PBEsol run on Si: silicon with 3 B added and 1 Si removed, in charge state −1, structure 55c7c5 finished: E − E_initial = -0.88 eV